When W<sub>3</sub>MoS<sub>2</sub>Te<sub>6</sub> (Pm) is calculated with LAK, the computed band-gap energy is 0.00 eV. We ran GGA-PBE on HfWO<sub>5</sub> (Pmn2<sub>1</sub>) and found that its computed band-gap energy is 0.78 eV. We ran LDA on Ba<sub>2</sub>LaSbO<sub>6</sub> (R-3) (+2% biaxial strain in the (0001) plane, other dimensions held) and found that its computed band-gap energy is 3.93 eV. When hafnium carbide (P6<sub>3</sub>mc) is calculated with vdW-DF2, the computed band-gap energy is 0.67 eV. When SrZrO3 (Imma) is calculated with HSE06, the computed band-gap energy is 5.21 eV. In the lab, BaTiO3 (P4mm) shows a band gap of 3.2 eV (undoped). When tetragonal barium titanate (P4mm) (on the lattice of PbTiO3) is calculated with HSE06, the computed band-gap energy is 3.41 eV. When GeTi<sub>2</sub>O<sub>6</sub> (C222) is calculated with PBE0, the computed band-gap energy is 6.06 eV. We ran HSE06@PBE on CdPtCl6 (R-3m) and found that its computed band-gap energy is 3.06 eV. As measured, unstrained BeSe (F-43m) has a band gap of 4.2 eV. When zinc-blende beryllium selenide (+2% uniaxial strain along [110], other dimensions held) is calculated with HSE06@PBE, the computed band-gap energy is 3.37 eV. We ran PW91 on Pd<sub>2</sub>CuSb (P-6m2) and found that its computed band-gap energy is 0.00 eV. We ran GGA-PBEsol on Al2InGa3Sb6 (P31m) (-2.4% biaxial strain in the (0001) plane) (remark: doubtful: the gap is so narrow that the bands may be crossed or inverted) and found that its computed band-gap energy is 0.10 eV. As measured, unstrained FeAsS (P21/c) has a band gap of 0.78 eV. We ran HSE06 on iron arsenic sulfide (P2<sub>1</sub>/c) (+2% biaxial strain in the (100) plane) and found that its computed band-gap energy is 1.42 eV. When Fe<sub>2</sub>PCl (P4mm) is calculated with LDA (remark: doubtful), the computed band-gap energy is 0.00 eV. We ran PBE+U on Ba<sub>3</sub>Ti<sub>2</sub>SnO<sub>9</sub> (Cmmm) (+1.12% shear strain between [010] and [100]) and found that its computed band-gap energy is 2.58 eV. We ran HSE06@PBE on WMoSe2Te2 (P3m1) and found that its computed band-gap energy is 0.98 eV. Experiment gives TiO2 (P42/mnm) a band gap of 3.0 eV (rutile). We ran r²SCAN on rutile (titanium dioxide) and found that its computed band-gap energy is 2.18 eV.